Simulation summary

δ-AuSn (10-10) surface (space group P63/mmc), 11.5-Å-thick slab by PBE => work function Φ 4.3 eV
Zr2TiN3 (space group P-3m1), (10-10) surface, 5.5 Å film by PBEsol => work function Φ 3.6 eV
TiNiSi2, (001)-oriented film, approximately 10 Å thick, indexed in the unit cell of the ordered structure by PW91 => work function Φ 3.6 eV
Al (1 1 1) surface, 13.8-Å-thick slab by RPBE+D3 => work function Φ 4.0 eV [experiment: work function 4.24 eV ((111) face, clean surface)]
B19 WIr (1 0 0) surface (space group Pmma), 11.1-Å-thick slab by LDA => work function Φ 4.8 eV
ScNbSi2 (space group Pmn21), (100) surface, 5.5 Å film by LDA => work function Φ 3.8 eV
TiMoN (space group I-4m2), (100) surface, 4.2 Å film by PBE => work function Φ 3.7 eV
trigonal Te (10-11) surface (space group P3121), 12.6-Å-thick slab by rSCAN (remark: doubtful: the cells may differ in a second way, such as a distortion that only some of them made, so their differences needn't come from the stated change) => work function Φ 4.8 eV [experiment: Te (hexagonal, P3121): work function 4.95 eV]
Hf2CO (10-10) surface (space group R-3m), 5.6-Å-thick slab by PBE => work function Φ 4.1 eV
Co, (0001)-oriented film, ca. 8 Å thick, outermost cobalt exchanged for palladium by PBEsol => work function Φ 5.2 eV
ordered Hf0.5Zr0.5O2 (0 1 0) surface (space group Cmmm), 3.5-Å-thick slab by PBE => work function Φ 5.7 eV
NbP (1 0 0) surface (space group I41md), 10.0-Å-thick slab by PBE => work function Φ 4.6 eV